r²SCAN predicts that cadmium oxide [No. 160] has a unit-cell parameter a of 3.619 Å and a unit cell dimension c of 25.87 Å.

r2SCAN-L predicts that a Sn substitutional on Ga (Sn(Ga)) (4-fold site) in Ga4VO8 [No. 12] (1/8 substitution) (remark: doubtful: it includes the strain energy of another functional's geometry) has a substitution energy E_sub of 2.37 eV.